Calculated properties

PBEsol predicts that a neutral N interstitial in Mg14InSn (space group P4/mmm) (32-atom cell, from the pure elements) has a ΔEf of -1.52 eV.

BEEF-vdW gives an Au atom occupying a Cu lattice site (Au_Cu) in monoclinic Pd₆CuAs (space group C2/m, #12) (1 in 4) (remark: doubtful: it includes the strain energy of another functional's geometry) an energy of substitution of 0.82 eV.

HSE06 gives Mg4SnS3Te2 (space group Cm) an optical transition energy (median) of 4.819 eV.

HSE06 gives cubic Ce₄S₅O₃ (space group P4̄3m, #215) an E_f of -2.24 eV per atom.

LDA gives a neutral missing Te atom (v_Te) (next to 1 Hg and 3 Mg) in trigonal MgCd₂HgTe₄ (space group P3m1, #156) (32-atom cell, from the pure elements) (remark: doubtful: it includes the strain energy of another functional's geometry) a ΔEf of 2.57 eV.

PBEsol+D3(BJ) gives Cd4ZnSe5 (space group I-4) a calculated band-gap energy of 0.67 eV.

r2SCAN predicts that Fe substituting for Mo in V7Mo (space group R-3m) (1 in 4) has a mean density of states in a window of roughly ±0.4 eV centred on EF of 1.347 states/eV per atom.

SOGGA predicts that orthorhombic Mg₂InBi(001) (space group Pmmn, #59) (10.5 Å film) has a surface formation energy of 0.47 J/m^2.

vdW-DF-C09 gives a Si atom occupying an O lattice site (Si_O) (site 1 of 2) in hexagonal tungsten trioxide (space group P6/mmm, #191) (11.1% Si) (remark: doubtful) a net spin magnetic moment per cell of 0.195 μ_B and a maximum site-projected spin moment of 0.087 μ_B.

LDA gives rhombohedral In₃Bi₃Se₇S (space group R3m, #160) a mean density of states in a window of roughly ±0.4 eV centred on EF of 0.239 states/eV per atom.

PBEsol predicts that tetragonal YHf₄Ru₅ (space group P4/mmm, #123) has an E_f of -0.67 eV per atom.

r²SCAN+D3(BJ) gives a S atom occupying a Te lattice site (S_Te) in orthorhombic Ga₄TeSe₃ (space group Pmn2₁, #31) (1 in 4) a lattice constant a of 3.805 Å, a cell parameter along the b axis of 16.45 Å, a unit-cell edge length c of 6.585 Å, a mean dopant-site bond length (CN = 3) of 2.364 Å and a volume change per atom of -2.127 %.